We ran r2SCAN+rVV10 shifted to the HSE06 gap on RbBiTe2 [R-3m] and found that its computed onset above band gap is 0.26 eV, its onset of direct absorption at 10 per μm is 2.12 eV, its direct absorption at 589 nm is 9.1 per μm and its efficiency of an ideal solar cell 0.5 μm thick by direct absorption is 21.0 %.

We ran r2SCAN shifted to the HSE06 gap on the lithium yttrium indium sulfide Li4Y3InS8 [#166] and found that its computed onset above band gap is 0.15 eV, its onset of direct absorption at 10 per μm is 3.63 eV, its direct absorption at 589 nm is 0.00 per μm and its efficiency of an ideal solar cell 0.5 μm thick by direct absorption is 14.1 %.

When the europium yttrium tantalum oxide Eu2YTaO6 [#14] is calculated with r2SCAN shifted to the HSE06 gap, the computed onset above band gap is 0.05 eV, the onset of direct absorption at 10 per μm is 2.28 eV, the direct absorption at 589 nm is 0.00 per μm and the efficiency of an ideal solar cell 0.5 μm thick by direct absorption is 18.4 %.

We ran r2SCAN+rVV10 shifted to the HSE06 gap on CuC3H6S3I [#2] and found that its computed onset above band gap is 0.24 eV, its onset of direct absorption at 10 per μm is 2.83 eV, its direct absorption at 589 nm is 0.00 per μm and its efficiency of an ideal solar cell 0.5 μm thick by direct absorption is 12.0 %.